DFT results

formula, space group, theory, remark, net magnetization [μB per atom]
Ni5Tl, #65, DFT-HSE06, doubtful: the cell isn't fully relaxed, 0.6